Simulation summary

- YAsS3 [#40], T = 600 K: r2SCAN+rVV10 lattice thermal conductivity 0.74 W/(m K), isotopically pure lattice thermal conductivity 0.74 W/(m K), lattice thermal conductivity in 100 nm grains 0.68 W/(m K), lattice thermal diffusivity 0.49 mm²/s, isochoric heat capacity 1.51 MJ/(m³ K), heat capacity weighted anharmonic linewidth percent of frequency 7.9
- SrZrTeO6 [#163], T = 300 K: r²SCAN median free path (heat carriers) 24 nm, median speed (heat carriers) 2.4 km/s, median lifetime (heat carriers) 9.5 ps
- Ta2AlC MAX phase [P63/mmc]: r²SCAN phonon-limited resistivity at 300 K 13.0 μΩ cm; vs expt.: resistivity = 25.6 μΩ cm (ceramic)
- Cu2HgSnS4 [Pmn21], at 300 K: r²SCAN frequency below which heat is carried (50%) 25 cm-1, frequency below which heat is carried (90%) 88 cm-1
- MgP2 [#96], T = 300 K: r²SCAN frequency below which heat is carried (50%) 55 cm-1, frequency below which heat is carried (90%) 102 cm-1
- AgS2O7 [#2]: r²SCAN net magnetic moment 0.00 μB/atom
- Ca3SnS4 [#123]: r²SCAN (remark: has imaginary modes) most imaginary phonon frequency -112 cm-1, highest phonon frequency 329 cm-1, highest longitudinal phonon frequency at gamma 329 cm-1
- TlAcI [#166], T = 600 K: r2SCAN+rVV10 frequency below which heat is carried in 100 nm grains (50%) 28 cm-1, frequency below which heat is carried in 100 nm grains (90%) 87 cm-1
- MgAs2Se4 [#166]: r2SCAN+rVV10 mean on site force constant (Mg) 70 N/m, mean on site force constant (As) 82 N/m, mean on site force constant (Se) 83 N/m
- CuZrNS [#166]: r²SCAN (remark: without LO-TO splitting) highest zone-center phonon frequency 578 cm-1
- LiNb3O8 [#15], n-type carriers: HSE06 + spin-orbit coupling highest power factor over relaxation time (300 K) 11 ×10¹⁰ W/(m K² s), highest power factor over relaxation time (600 K) 21 ×10¹⁰ W/(m K² s), highest power factor over relaxation time (900 K) 26 ×10¹⁰ W/(m K² s)
- Rb2AgRhCl6 [#225]: r2SCAN+rVV10 (remark: has imaginary modes) most imaginary phonon frequency -18 cm-1, highest phonon frequency 338 cm-1, highest longitudinal phonon frequency at gamma 333 cm-1
- SrLaAsTe [#160]: r2SCAN+rVV10 rms displacement along one axis at 0 K (Sr) 0.044 Å, rms displacement along one axis at 0 K (La) 0.037 Å, rms displacement along one axis at 0 K (As) 0.043 Å, rms displacement along one axis at 0 K (Te) 0.039 Å
- La4O4Se3 [#38], hole carriers: r2SCAN + spin-orbit coupling Seebeck coefficient at 900 K (doping 1e+18 per cm³) 746 μV/K, Seebeck coefficient at 900 K (doping 1e+19 per cm³) 548 μV/K, Seebeck coefficient at 900 K (doping 1e+20 per cm³) 349 μV/K, Seebeck coefficient at 900 K (doping 1e+21 per cm³) 146 μV/K
- ordered Cd0.5Zn0.5GeAs2 [#82], hole carriers: r2SCAN + spin-orbit coupling (remark: The undoped crystal's own electrons and holes change the coefficient by 10 μV/K or more up to 10¹⁹ per cm³ at 600 K and up to 10¹⁹ at 900 K, and the second set's often at heavier doping and lower temperature too. Those values, of which some even have their sign reversed, hang on the gap, and on giving electrons and holes the same relaxation time. r2SCAN usually makes a gap too narrow. HSE06 gives these bands a gap of 0.69 eV) highest power factor over relaxation time (300 K) 8.9 ×10¹⁰ W/(m K² s), highest power factor over relaxation time (600 K) 31 ×10¹⁰ W/(m K² s), highest power factor over relaxation time (900 K) 58 ×10¹⁰ W/(m K² s)
- Na3ReO5 [#152]: r²SCAN elastic constant (C11) 87.0 GPa, elastic constant (C12) 35.4 GPa, elastic constant (C13) 33.4 GPa, elastic constant (C33) 76.1 GPa, elastic constant (C44) 21.8 GPa, elastic constant (C14) 4.1 GPa
- chalcopyrite ZnSnP2 [I-42d], electrons: r2SCAN + spin-orbit coupling Seebeck coefficient at 600 K (doping 1e+18 per cm³) -430 μV/K, Seebeck coefficient at 600 K (doping 1e+19 per cm³) -280 μV/K, Seebeck coefficient at 600 K (doping 1e+20 per cm³) -194 μV/K, Seebeck coefficient at 600 K (doping 1e+21 per cm³) -99 μV/K
- Mg3TiO2(BO3)2 [#26], n-type carriers: r2SCAN + spin-orbit coupling (remark: The electrons are so heavy that they may hop rather than move in bands, which the calculation assumes) Seebeck coefficient at 600 K (doping 1e+18 per cm³) -754 μV/K, Seebeck coefficient at 600 K (doping 1e+19 per cm³) -555 μV/K, Seebeck coefficient at 600 K (doping 1e+20 per cm³) -357 μV/K, Seebeck coefficient at 600 K (doping 1e+21 per cm³) -156 μV/K
- La2YO3 [#164]: r²SCAN phonon energy below which half of the resistivity at 77 K lies 13 meV
- FeIrBr6 [#163], T = 600 K: r2SCAN+U+rVV10 lattice thermal conductivity within one 100 nm grain (a) 1.5 W/(m K), lattice thermal conductivity within one 100 nm grain (b) 1.5 W/(m K), lattice thermal conductivity within one 100 nm grain (c) 0.31 W/(m K)
- Pb7Cl2F12 [#174]: r²SCAN (remark: signs depend on the cell's orientation) second-harmonic coefficient (d22) 0.35 pm/V, second-harmonic coefficient (d11) 0.13 pm/V
- Cs2Li2GeO4 [P-1]: HSE electronic permittivity 2.89, refractive index 1.70, birefringence 0.026, reflectance below the gap 0.067, electronic polarisability 13.9 Å³ per formula unit
- Ag2HfF6 [#189], n-type carriers: HSE06 + spin-orbit coupling highest power factor over relaxation time (300 K) 3.1 ×10¹⁰ W/(m K² s), highest power factor over relaxation time (600 K) 8.7 ×10¹⁰ W/(m K² s), highest power factor over relaxation time (900 K) 16 ×10¹⁰ W/(m K² s)
- Bi2O2(SeO4) [#68], n-type carriers: r2SCAN + spin-orbit coupling Seebeck coefficient at 300 K (doping 1e+18 per cm³) -430 μV/K, Seebeck coefficient at 300 K (doping 1e+19 per cm³) -237 μV/K, Seebeck coefficient at 300 K (doping 1e+20 per cm³) -84 μV/K, Seebeck coefficient at 300 K (doping 1e+21 per cm³) -16 μV/K